Simulation summary

crystal  case  method  remark  Marcus activation energy for hole capture by the defect in charge state -1 [eV]
Si  substitutional Au, net spin moment: 1 μB for charge 0, 0 μB for charge -1  r²SCAN  the spin is unsure; the carrier changes its orbital on the way; other motions may carry the capture; such barriers missed their lab check, and real ones can be far lower  0.41